Calculated properties

Q: What does PET-OMat-S (machine-learned potential) give for CoZn<sub>8</sub> (space group P-62m)?
A: The ΔE<sub>f</sub> is 0.01 eV atom⁻¹.

Q: What does r²SCAN give for NaLa<sub>2</sub>O<sub>3</sub>H (space group Immm)?
A: The ΔE<sub>f</sub> is -2.56 eV atom⁻¹.